{"compound": "substitutional C on an O site near the amorphous HfO₂/amorphous InGaZn₄O₇ interface", "system": "0.2 Å into the amorphous HfO2 from interface 1", "method": "DFT-HSE06", "remark": "one site in one model; one charge is only metastable; includes a wider rearrangement of the stack; this method missed its lab check", "+4/+3 CTL referenced to the VBM of amorphous InGaZn₄O₇ [eV]": 3.95, "+4/0 CTL referenced to the VBM of amorphous InGaZn₄O₇ [eV]": 3.16, "+3/+2 CTL referenced to the VBM of amorphous InGaZn₄O₇ [eV]": 2.58, "+2/+1 CTL referenced to the VBM of amorphous InGaZn₄O₇ [eV]": 3.49, "+1/0 CTL referenced to the VBM of amorphous InGaZn₄O₇ [eV]": 2.62, "0/-1 CTL referenced to the VBM of amorphous InGaZn₄O₇ [eV]": 4.22}
{"compound": "α-Al₂O₃", "system": "C interstitial, in its lowest form at each charge", "method": "DFT-HSE06", "remark": "a doubtful state; not checked against measurements", "acceptor level (0/-) above Ev [eV]": 4.90, "pressure coefficient of ε(0/-1) − EV [meV/GPa]": 7, "rate of change with pressure of EC − ET for the (0/-1) level [meV/GPa]": 44}